According to DFT (r2SCAN), hexagonal GaN (P63mc) with F substituting for 2.78% of the N atoms (1.2×10²¹ cm⁻³) (periodic array of neutral dopants, at the undoped r2SCAN lattice, third-lowest competing form, site symmetry 3m) (remark: not checked against measurements) has an energy relative to the preferred form with site symmetry m of 0.41 eV, a mean nearest-neighbor distance of F of 2.163 Å, a shortest nearest-neighbor distance of F of 1.843 Å, a longest nearest-neighbor distance of F of 2.270 Å and a displacement of F from the lattice site of 0.69 Å.
At the DFT (r2SCAN) level, rhombohedral InGaZnO4 (R3m) with B substituting for 11.1% of the Ga (1.4×10²¹ dopants per cm³) (crystal with Ga and Zn in separate layers, periodic array of neutral dopants, at the undoped r2SCAN lattice, a competing form, site symmetry m) (remark: not checked against measurements) shows an energy relative to the preferred form with site symmetry m of 0.25 eV, a mean nearest-neighbor distance of B of 1.779 Å, a shortest nearest-neighbor distance of B of 1.506 Å, a longest nearest-neighbor distance of B of 2.736 Å and a displacement of B from the lattice site of 0.48 Å.
At the DFT (r2SCAN) level, hexagonal ZnO (P63mc) with Ce substituting for 2.78% of the Zn atoms (1.2×10²¹ cm⁻³) (periodic array of neutral dopants, at the undoped r2SCAN lattice, second-lowest competing form, site symmetry 3m) (remark: not checked against measurements) shows an energy relative to the preferred form with site symmetry m of 0.20 eV, a mean nearest-neighbor distance of Ce of 2.205 Å, a shortest nearest-neighbor distance of Ce of 2.193 Å, a longest nearest-neighbor distance of Ce of 2.242 Å, a displacement of Ce from the lattice site of 0.07 Å and a magnetic moment per dopant of 0.87 μB.